Computed values

Compound; Symmetry; Case; Theory; Remark; Result
In-Ga-Zn oxide (amorphous, 3:1:2 metal atomic ratio); -; "O atom (bonded to 2 In, 1 Ga and 1 Zn; 3.99 Å from the defect) at interstitial H (charge +1; as a hydroxyl; nearest metals Zn at 2.4 Å, In at 2.5 Å, Zn at 2.7 Å, In at 2.8 Å and Ga at 2.8 Å)"; r²SCAN; "such values missed their lab check; a learned potential made the glass; the sign means little, as η is near 1"; "electric quadrupole coupling constant C_Q of the O-17 nucleus 2.24 MHz; EFG asymmetry parameter η 0.99"
amorphous oxide of In and Ga in the atomic ratio 1:5; -; "O atom (bonded to 1 In and 2 Ga; 3.04 Å from the defect) (the higher in coupling of 2 such) at an O vacancy holding one H (charge -1; as H on metal; the missing O was bonded to 1 In and 2 Ga; nearest metals Ga at 1.4 Å, Ga at 1.6 Å, In at 2.4 Å, Ga at 2.8 Å and Ga at 3.4 Å)"; HSE06 on r²SCAN geometries; "such values missed their lab check; a learned potential made the glass; metals trap two of the electrons, and in HSE06 such forms are almost never as stable as charge +1"; electric quadrupole coupling constant C_Q of the O-17 nucleus 6.14 MHz
2H-stacked MoSe2 (P63/mmc) in which sulfur substitutes for 1% of the selenium atoms (impurity density 3.2×10²⁰ cm⁻³); -; bulk layered compound, periodic impurities in the neutral charge state, lattice vectors from r2SCAN+rVV10 before doping, SOC off; LAK on r²SCAN+rVV10 geometries; not checked against measurements; host-band free-carrier count per dopant 0.00
hydrolysis of SiH(CH3)2-OSiH3 at the Si-O bond by H2O in water (cluster model of a silylated oxide or low-k film); -; +3 explicit H2O, pure H2O, direct, no adduct; ωB97M-V/SMD//B3LYP-D4; this method missed its lab check; "Gibbs free energy of activation ΔG‡ at 25 °C for the greatest climb from the reactants or any previously reached minimum 120.8 kJ/mol; log10 of the Eyring rate constant per bond (s⁻¹) in pure water at 25 °C -8.4"
vanadium(IV) carbide; Fm-3m; O bound to the C vacancy, O adjacent to 6 V; r²SCAN+rVV10 on rescaled r²SCAN geometries; "not checked against measurements; run without spin, though r2SCAN would give the crystal moments"; "binding energy E_b between the vacancy and the O interstitial (zero-point vibrations omitted, positive if binding is favourable) 3.21 eV; trapping energy of interstitial oxygen at the vacancy (positive if trapping is favourable, including r2SCAN zero-point energy) 3.21 eV"
β-Si3N4(10-10) with 4.5 NH2 and 4.5 NH per nm²; -; "etch step (*N)SiF3 + HF(g) → *NH + SiF4(g) (HF breaking the last Si-N back bond; once the site has reacted with 2 HF; the site also has a dative bond to *NH2), 1.32 nm² cell"; HSE06-D3(BJ)//r²SCAN+rVV10 with a CCSD(T) cluster correction; not checked against measurements; "adsorption energy of the pre-reaction complex (negative if exothermic) -0.75 eV; ΔE (separated reactants → separated products) -0.44 eV; reaction energy from separated reactants to adsorbed products -1.35 eV; desorption energy of the gas-phase product 0.91 eV"
SiH2Cl2 on I-covered, Si-terminated TiSi2(111) (C54 phase, I coverage 5.9 nm⁻²); -; supercell area of 1.36 nm²; rev-vdW-DF2; "this method missed its lab check on clean surfaces; the surface itself rearranges; the layer rearranges into a lower form than its reference; an adsorbed state may be short-lived; it binds differently on the clean surface"; E_ads − E_ads(clean surface), positive if weaker 0.06 eV
isolated Fe adatom at a close-packed step edge of Cu(100); -; -; r²SCAN+rVV10; this method missed its lab check on metal adatoms; atomic adsorption energy at the ascending step edge, relative to the free atom (negative if bound) -3.703 eV
homogeneous gas-phase silylation step MoBr4 + Si2Cl6 → Mo(SiCl3)Br3 + SiBrCl3; -; -; transition-state theory with Eckart tunneling on PW6B95-D3(BJ)//ωB97X-D3(BJ); not checked against measurements; "log10 of the bimolecular rate constant in cm³/(molecule·s) at 100 °C (high-pressure limit) -36.3; log10 of the bimolecular rate constant in cm³/(molecule·s) at 200 °C (high-pressure limit) -31.9; log10 of the bimolecular rate constant in cm³/(molecule·s) at 300 °C (high-pressure limit) -29.0; log10 of the bimolecular rate constant in cm³/(molecule·s) at 400 °C (high-pressure limit) -26.9"
amorphous In-Ga-Zn oxide (In:Ga:Zn = 1:2:1); -; "nearest metal to an H on metal at an O vacancy holding one H (charge -1; with two electrons trapped on metals)"; r²SCAN ΔSCF; "not checked against measurements; a learned potential made the glass; some sites may ionize in a larger cell; some sites aren't minima in HSE06; some sites include a lasting rearrangement of the glass; most sites are probably less stable than at charge +1"; dispersion (1 s.d.) of gallium 2p core-level shifts among the 15 such sites occupied by gallium 0.27 eV
amorphous In-Ga oxide (In:Ga = 1:2); -; O atom (bonded to 3 Ga at 1.81 to 1.91 Å), defect-free, quenched sample 7; HSE06 on r²SCAN geometries; "such values missed their lab check; a learned potential made the glass"; electric quadrupole coupling constant C_Q of the O-17 nucleus 4.98 MHz
decomposition of adsorbed Rh(CH2CHCH2)(CO)2 to adsorbed Rh(CH2CHCH2)(CO) and CO over Al/Rh-terminated RhAl(110) with 15.8 preadsorbed rhodium atoms per square nanometer; -; supercell area of 1.01 nm²; RPBE//rev-vdW-DF2; -; "transition-state energy relative to the gas-phase reactant -1.91 eV; TS energy shift, covered minus clean surface, gas-referenced -0.64 eV"
a free-standing (101) film of 8 cation layers cut from polar orthorhombic (Pca21) Hf0.5Zr0.5O2; -; polar axis c, Hf and Zr in alternate planes, at -3% biaxial strain, bare; HSE06 on r²SCAN+rVV10 geometries; not checked against measurements; excess energy of the equally strained parent bulk over the zero-strain bulk monoclinic polymorph (P21/c) 144.8 meV per cation
α-cristobalite SiO2(101) at a surface fluorine density of 4.9 nm⁻²; -; ligand transfer F* + BF2Cl → Cl* + BF3, which hands Cl to a top Si atom (originally bonded to 3 O and 1 F), 1.63 nm² supercell; r²SCAN+rVV10; not checked against measurements; "adsorption energy of the unreacted molecule (negative = exothermic) -0.31 eV; ΔE_rxn (separated reactants → separated products) -0.10 eV; reaction energy from the separated reactants to the adsorbed products, before desorption -0.40 eV; E_des of the gaseous product 0.30 eV"
amorphous oxide of In and Zn in the atomic ratio 1:3; -; "O atom (bonded to 2 In and 2 Zn; 2.56 Å from the defect) at an O vacancy holding one H (charge -1; as H on metal; the missing O was bonded to 1 In and 3 Zn; nearest metals In at 1.5 Å, Zn at 1.8 Å, Zn at 1.9 Å, Zn at 2.2 Å and In at 3.3 Å)"; r²SCAN; "not checked against measurements; a learned potential made the glass; it may ionize in a larger cell; metals trap two of the electrons, and in HSE06 such forms are almost never as stable as charge +1; without the cell's charged background, about 0.2 eV higher per unit of positive charge; with the core hole its sign may differ"; "initial-state oxygen 1s core-electron binding energy minus its mean value in the film without defects 0.29 eV; O 1s binding energy shift in the initial-state approximation, relative to the same atom without the defect -0.08 eV"
reaction Rh(CH2CHCHCH2)Cp(g) + 47/6 O3(g) → Rh(s) + 9 CO2(g) + 11/2 H2O(g); -; -; optB88-vdW//rev-vdW-DF2; this method missed its lab check, putting depositions too far uphill; "electronic energy of reaction -60.78 eV; ΔG at 200 °C with each gas at 1 bar -64.10 eV; ΔG at 300 °C with each gas at 1 bar -64.87 eV; ΔG at 400 °C with each gas at 1 bar -65.63 eV"
amorphous oxide of Ga and Zn in the atomic ratio 5:1; -; Zn atom (bonded to 5 O at 1.97 to 2.23 Å), pristine structure from quench run 3; r²SCAN; "such values missed their lab check; a learned potential made the glass"; "⁶⁷Zn NMR quadrupolar coupling parameter C_Q -11.1 MHz; EFG asymmetry parameter η 0.88"
H-covered Si(111); -; "reaction Ga(CH3)3(g) + H* → Ga(CH3)2* + CH4(g) (exchange with a surface group; the two bonds swap partners) at a surface Si atom, 1.15 nm² supercell"; r²SCAN+rVV10; not checked against measurements; "precursor-state adsorption energy before reaction (negative = bound) -0.37 eV; ΔE_rxn from the separated reactants to the separated products -0.92 eV; reaction energy from separated reactants to adsorbed products, before desorption -1.06 eV; product desorption energy 0.15 eV"
GaN:F (P6₃mc) with [F] = 6.1×10²⁰ cm⁻³ (1.39% of N sites); -; periodic charge-neutral dopants, lattice of the undoped crystal from r2SCAN, site point group m, no spin-orbit coupling; TASK on r²SCAN geometries; "not checked against measurements; another form is close in energy, and other methods may prefer it; other states lie between the host-like edges"; calculated bandgap shift upon doping, measured between the host-like band edges 0.194 eV
amorphous oxide of Ga and Zn in the atomic ratio 2:1; -; Ga atom (bonded to 4 O at 1.79 to 1.89 Å), pristine structure from quench run 4; HSE06 on r²SCAN geometries; "such values missed their lab check; a learned potential made the glass; the sign means little, as η is near 1"; ⁷¹Ga NMR quadrupolar coupling parameter C_Q -15.7 MHz
4H-carborundum; P6_3mc; substitutional silver impurity at the silicon site, 4H polytype, charge -2, spin 1/2, on the hexagonal site of Si, about C1 symmetry, nucleus: Si with 4 C at 1.81 to 1.90 Å, 1.81 Å from the atom with the most spin, mean of 2 alike; PBEsol on HSE06 geometries; -; Voronoi atomic spin population ρ 0.005 electrons
gas-phase dissociative ionization e⁻ + La(NEtMe)2(OH) → La(NEtMe)2 + OH⁺ + 2 e⁻; -; -; ωB97M-V//ωB97X-D3(BJ); not checked against measurements; 0 K thermochemical threshold energy 18.32 eV
amorphous oxide of In and Ga in the atomic ratio 2:1; -; "O atom (bonded to 2 In and 1 Ga; to 3 In and 1 Ga without the defect; 3.72 Å from the defect) at interstitial H (charge +1; as a hydroxyl; nearest metals In at 2.6 Å, Ga at 2.6 Å, In at 2.7 Å, In at 2.8 Å and In at 3.5 Å)"; r²SCAN; "not checked against measurements; a learned potential made the glass; without the cell's charged background, about 0.2 eV higher per unit of positive charge; with the core hole its sign may differ"; "initial-state oxygen 1s core-electron binding energy minus its mean value in the film without defects 0.02 eV; O 1s binding energy shift in the initial-state approximation, relative to the same atom without the defect -0.01 eV"
reaction ScCp2Cl(g) + 5/2 SiH2Cl2(g) → ScSi(s) + 3/2 SiCl4(g) + 2 CpH(g) + 3/2 H2(g); -; -; rev-vdW-DF2; this method missed its lab check, putting depositions too far uphill; "electronic energy of reaction 1.65 eV; ΔG at 200 °C with each gas at 1 bar 0.98 eV; ΔG at 300 °C with each gas at 1 bar 0.84 eV; ΔG at 400 °C with each gas at 1 bar 0.70 eV"
gaseous SnHF; -; name: fluorohydridotin; binary-encounter-Bethe (BEB) theory on G0W0 levels//ωB97X-D3(BJ); not checked against measurements; peak position of the electron-impact ionization cross section 70 eV
solid Bi2(Et)4Te; -; molecular crystal, space group P43212, 4 formula units per primitive cell; r²SCAN+rVV10//rev-vdW-DF2; the same calculation in rev-vdW-DF2 missed its lab check on differences between like compounds; "magnitude of the static lattice energy (vibrations neglected) 139.5 kJ/mol; enthalpy change on sublimation at 298 K 136.0 kJ/mol"
gas-phase reaction of MoO2F2 with CH3CH(CH3)OH giving MoO2(CH3CH(CH3)O)F and HF; -; -; CCSD(T)//ωB97X-D3(BJ); "the same calculation in ωB97M-V missed its lab check on activation energies; its basis overbinds saddles with such heavy atoms, so the barrier is probably too low"; ΔH‡ (298 K, singlet path, vs. separated reactants) -9.5 kJ/mol
an As dangling bond (backed by two Ga and one In) with added Cl near the interface of Al2O3 on In0.5Ga0.5As(110); -; 1.0 Å into the In0.5Ga0.5As from interface 2, the lower (110) face of In0.5Ga0.5As against Al2O3; HSE; "one site in one model; one charge is only metastable; a lower structure may be missing; the passivant doesn't stay bonded at the defect; the defect moves or rebonds away from this site; this method missed its lab check"; ε(-1/-2) − E_VBM, In0.5Ga0.5As 0.92 eV
(110) surface of aluminum, initially bare, with 1.1 bromine atoms added per square nanometer; -; recoil ejection of Br from the surface, topmost Br, bonded to 1 surface Al atom, initial velocity along the outward normal, 0.90 nm² supercell, T = 0 K; r²SCAN; -; "length of the Br-Al bond anchoring it to the surface prior to recoil 2.32 angstrom; Bader effective charge of the struck bromine atom before momentum transfer -0.79 e; avg. Bader charge (bonded Al neighbors, pre-kick) 0.64 e"
SiH3SiHSiH3 adsorbed on Si-terminated tetragonal MoSi2(112) precovered with 2.4 (CH3)3CN per nm²; -; 1.65 nm² cell; rev-vdW-DF2; the layer rearranges into a higher form than its reference, and a lower one may exist; "q_Bader(ads) -0.16 e; work-function difference between the surface with and without the adsorbate 0.16 eV; top harmonic vibrational frequency of the adsorbed species 2157 cm-1"
INT2 on the aqueous-phase pathway for Si–N bond breaking by H3PO4 in the SiF3-N(SiH3)2 cluster model of silicon nitride; -; "1 further explicit water, etchant at 1 mol/L, associative path; at this point: adduct"; ωB97M-V/SMD//B3LYP-D4; -; "Wiberg bond order between the central Si and the leaving N 0.44; partial charge on the central Si from IAO population analysis 2.02 e; charge of the departing N atom in the intrinsic atomic orbital basis -1.10 e; Wiberg bond order (WBO) of the new silicon–oxygen bond 0.63"
Si→C substitution at the coincident-site-lattice interface of C54 TiSi2(001) and 2H (wurtzite) AlN(000-1) with N termination; -; energetically most stable site, solute density 1 per 0.79 nm², commensurate at 4:9 surface cells, rotated through 0.1°, AlN lattice strained by 2.5% and 1.9%, axes labelled so a < b < c; r²SCAN; "an idealized interface, with no sites tried inside the AlN; a lower, rearranged form isn't counted"; "shortest C-Si distance from the solute 1.94 angstrom; shortest C-Ti distance from the solute 2.07 angstrom; Bader charge of the C solute -1.93 e; Voronoi volume V_V of solute C 11.1 Å^3"